With r2SCAN+rVV10, we obtain for the etch step CF3I(g) → CF3 (on 1 O) + I (on 1 Ge) (CF3I breaking its C-I bond) on adsorbate-free rutile GeO<sub>2</sub>(110) (simulation cell of 1.07 nm²) (remark: sensitive to the slab's thickness) a scissile I–C bond length in the transition structure of 3.04 angstrom.